Simulation summary

Compound & Symmetry & Case & Method & Result \\
\hline
InAl3As2Sb2 & P3m1 & (11-20) surface, 4.2 Å film & DFT-HSE06 & mean nearest-neighbour (NN) spacing 2.510 Å; z_max − z_min of the slab's atomic positions 3.224 Å; smallest interatomic separation 2.393 Å \\
orthorhombic CoSeBr & Pmmn, #59 & 2D form, 1 ML & r²SCAN+rVV10 & mean nearest-neighbour (NN) spacing 2.360 Å; z_max − z_min of the atomic positions 5.452 Å; a-axis length 3.460 Å; lattice parameter b 4.694 Å \\
orthorhombic BaZnSe2(001) surface & Pnma, #62 & 15.2 Å slab & DFT-HSE06 & mean nearest-neighbour (NN) spacing 2.593 Å; z_max − z_min of the slab's atomic positions 14.13 Å; smallest interatomic separation 2.340 Å \\
BaLaAu4 & - & (11-20)-oriented film, around 7 Å in thickness, indices relative to the ordered structure's axes, outermost Au exchanged for Ag & DFT-PBEsol & mean nearest-neighbour (NN) spacing 2.920 Å; z_max − z_min of the atomic positions 5.003 Å; dNN between a substituted site and the rest of the film 2.832 Å \\
tetragonal PbSn4SeTe4(100) surface & I4/mmm, #139 & 8.8 Å slab & DFT-r2SCAN & mean nearest-neighbour (NN) spacing 2.948 Å; z_max − z_min of the slab's atomic positions 7.802 Å; smallest interatomic separation 2.868 Å \\
rhombohedral gallium trifluoride(10-10) surface & - & 5.8 Å slab & DFT-HSE06 & mean nearest-neighbour (NN) spacing 1.778 Å; z_max − z_min of the slab's atomic positions 6.692 Å; smallest interatomic separation 1.705 Å \\
Zr2TiGa2 & P4/mbm & (100) surface, 3.5 Å film & DFT-r2SCAN & mean nearest-neighbour (NN) spacing 2.773 Å; z_max − z_min of the slab's atomic positions 2.170 Å; smallest interatomic separation 2.741 Å \\
VNbO4 & P-421m & (100) surface, 7.0 Å film & DFT-r2SCAN & mean nearest-neighbour (NN) spacing 1.887 Å; z_max − z_min of the slab's atomic positions 6.659 Å; smallest interatomic separation 1.846 Å \\
monoclinic Pb4CdTe5(100) surface & C2/m, #12 & 3.9 Å slab & DFT-HSE06 & mean nearest-neighbour (NN) spacing 2.920 Å; z_max − z_min of the slab's atomic positions 2.154 Å; smallest interatomic separation 2.893 Å \\
hexagonal Ni3GeTe2 & P6_3/mmc, #194 & 2D form, 1 ML & r²SCAN+D3(BJ) & mean nearest-neighbour (NN) spacing 2.462 Å; z_max − z_min of the atomic positions 5.152 Å; a-axis length 3.897 Å \\
NiCu4 & I4/mmm & (101) surface, 5.0 Å film & DFT-r2SCAN & mean nearest-neighbour (NN) spacing 2.399 Å; z_max − z_min of the slab's atomic positions 4.437 Å; smallest interatomic separation 2.343 Å \\
trigonal Cd3HgTe4(11-20) surface & P3m1, #156 & 11.5 Å slab & DFT-HSE06 & mean nearest-neighbour (NN) spacing 2.794 Å; z_max − z_min of the slab's atomic positions 9.625 Å; smallest interatomic separation 2.746 Å \\